When Co(C5H3ON4)(N3)·H2O (P2_1/c, #14) is calculated with r²SCAN+rVV10 (remark: the magnetic order is undecided), the magnetic moment is 0.1 Bohr magnetons per atom.
We ran r²SCAN on TiNb2Mo (Immm) and found that its mean formation energy of a set of vacancies is 2.81 eV.
We ran r²SCAN on CaNiIn2(0 1 0) (Cmcm, #63) (remark: on (010), with the saddle 0.37 eV below the gas) and found that its r2SCAN activation energy for H2O dissociation from the gas phase is 0.00 eV.
We ran band alignment (HSE06, as a correction to r²SCAN+rVV10) on Ca4ZnO5(1 3 0) (I4, #79) and found that its minimum band offset relative to CdTe (HSE06) is -0.61 eV, its hybrid-functional (HSE06) hole barrier ΔEv from CdTe for the most stable surface is -0.61 eV and its ΔEc relative to CdTe (HSE06, most stable surface) is 3.98 eV.
When Sr2Cu3O5 (Cmmm, #65) (element: Cu) is calculated with PBEsol+U+V (U and V by linear response), the largest atomic magnetic moment from PBEsol+U+V is 0.63 Bohr magnetons.
When ZnSbO2Cl (P2_1/m, #11) is calculated with G0W0 from r²SCAN, the calculated electronic energy gap Eg in the G0W0 approximation is 4.61 eV.
When a native Sc interstitial in YScO3 (Ibca, #73) is calculated with r²SCAN, against HSE06's band edges, the donor level below the CBM is 1.04 eV, the acceptor ionization energy is 4.88 eV and the trap depth of the deepest defect level, relative to the nearest band edge is 1.61 eV.
When ordered HgTe0.8S0.2 (Imm2, #44) is calculated with r²SCAN+rVV10, the magnetic moment is 0.0 Bohr magnetons per atom.
When SrGdRh4(1 0 0) (F-43m, #216) is calculated with r²SCAN, the work function Φ is 3.3 eV.
We ran r²SCAN on the Co interstitial in Ca2NiPtP2 (Pmc2_1, #26) and found that its Co-induced change in net cell magnetic moment (one atom added) is 0.63 Bohr magnetons.
We ran r²SCAN on MgIrO4(0 1 0) (P2/c, #13) and found that its ionization potential (IP) is 5.7 eV.
When Ge-site Al in olivine Mg2GeO4 is calculated with the study of a defect (r²SCAN, against HSE06's band edges, with one trapped carrier's self-interaction removed), the defect formation energy (DFE) with EF at the center of the band gap, under defect-favoring growth conditions is 1.07 eV.
Experiment gives Hf3AlC2 (P63/mmc) a density of 10.65 g/cm³ (theoretical density from lattice parameters). When Hf3AlC2 MAX phase is calculated with r²SCAN, the calculated density is 10.65 g/cm3, the E_coh per atom is 7.26 eV atom⁻¹ and the total density of states (TDOS) at EF is 0.219 per eV per atom.
We ran RPBE on the (100) surface of Ce3AsS3 (P213) and found that its ΔE_N (RPBE) is -0.19 eV.
When Ag2HgGeTe4 (I-4, #82) is calculated with HSE, the calculated direct gap Eg^dir is 0.51 eV.
When Sr7W4O19 (C2/m, #12) is calculated with HSE, the calculated energy gap is 4.2 eV.
When Ti3NbAl2 (P-3m1) is calculated with r²SCAN, the calculated density is 4.84 g/cm3, the formation energy with respect to competing phases is 1 meV/atom and the total density of states (TDOS) at EF is 0.99 per eV per atom.
When ZnHf4N3 (P63/mmc) is calculated with r²SCANh, the formation enthalpy is -1.5 eV atom⁻¹.
When ordered Rb0.5K0.5Te (P-62m, #189) is calculated with r²SCAN+rVV10, the magnetic moment is 0.0 Bohr magnetons per atom.
When Nb4WSi3(1 1 1) (I4/mcm, #140) is calculated with r²SCAN, the surface energy is 2.5 J m-2.
When InGa2AlO6 (C2/c, #15) (start: r²SCAN) is calculated with G0W0 from r²SCAN, the minimum over k of Ec(k) − Ev(k) in r2SCAN-based G0W0 is 4.70 eV and the minimum direct gap minus fundamental gap from G0W0 on top of r2SCAN is 0.06 eV.
When ordered AgTe1.5S0.5 (Cc, #9) is calculated with HSE, the calculated direct gap Eg^dir is 0.60 eV.
We ran r²SCAN+rVV10 on NaAgTe (F-43m, #216) (spin polarisation off) and found that its formation enthalpy is -0.6 eV atom⁻¹.
We ran r²SCAN on Y3Zn4Si4(0 1 3) (Immm, #71) and found that its work function Φ is 3.1 eV.